{"formula": "GaAlB₂N₄", "sg": "P3m1", "case": "mercury-for-gallium substitution, 1 of 4 replaced", "xc": "PBE", "remark": "doubtful", "total spin magnetic moment of the cell [Bohr magnetons]": 1, "max. atomic spin moment ms [Bohr magnetons]": 0.308}
{"formula": "wurtzite aluminium arsenide", "case": "tin-for-aluminum substitution, 1 of 24 replaced", "xc": "r²SCAN0", "remark": "doubtful", "total spin magnetic moment of the cell [Bohr magnetons]": 1}
{"formula": "LiBO₂ (lithium metaborate)", "sg": "P2₁/c", "case": "nitrogen-for-oxygen substitution (4-fold site), 1 of 16 replaced", "xc": "PBEsol", "total spin magnetic moment of the cell [Bohr magnetons]": 1, "max. atomic spin moment ms [Bohr magnetons]": 0.574}
{"formula": "rock-salt caesium chloride", "sg": "Fm3̄m", "case": "tellurium-for-chlorine substitution, 1 of 16 replaced", "xc": "revPBE+D3(BJ)", "total spin magnetic moment of the cell [Bohr magnetons]": 1, "max. atomic spin moment ms [Bohr magnetons]": 0.962}